DFT results

Q: What does HSE06 give for Nb₃Ru₂Mo₂ (R3̄m, No. 166)?
A: The cell volume per atom is 15.7 Å3/atom.

Task: estimate the SevenNet-0 (machine-learned potential) result for BaAs₂O₆ (C2/c, No. 15).
Answer: cell volume per atom 14.8 Å3/atom

Task: estimate the PET-MAD-S 1.6 (machine-learned potential) result for TiZnBi (I4/mmm, No. 139).
Answer: cell volume per atom 20.5 Å3/atom

Q: What does r2SCAN give for V₇Mn (I4/mmm, No. 139)?
A: The cell volume per atom is 12.8 Å3/atom.

Q: What does r2SCAN give for MnIrBi₃ (Cmmm, No. 65)?
A: The cell volume per atom is 26.0 Å3/atom.

Task: estimate the PBEsol result for Pt₅ZnP (P4/mmm, No. 123).
Answer: cell volume per atom 14.8 Å3/atom

Task: estimate the PBEsol result for VMnAl2 (P4/mmm).
Answer: cell volume per atom 13.3 Å3/atom

Task: estimate the PBEsol result for Sr₃Pb₃N₂Bi₂ (P3̄m1, No. 164) (under an applied pressure of 3 GPa).
Answer: cell volume per atom 25.2 Å3/atom

Task: estimate the MACE-MPA-0 (machine-learned potential) result for Y₄In₂O (P2₁/m, No. 11) ((001) plane strained biaxially by -2%).
Answer: cell volume per atom 25.7 Å3/atom

Task: estimate the PBEsol result for FeIr₃ (Pm3̄m, No. 221).
Answer: cell volume per atom 13.4 Å3/atom

Q: What does PET-MAD-S 1.6+D3(BJ) (machine-learned potential) give for KBaSb (F4̄3m, No. 216)?
A: The cell volume per atom is 45.5 Å3/atom.

Q: What does r2SCAN give for Fr2ZrH6 (P-3m1)?
A: The cell volume per atom is 21.3 Å3/atom.